zirconium pentatelluride (Cmcm) was studied in rev-vdW-DF2, where its volume per atom equals 33.5 Å³ per atom.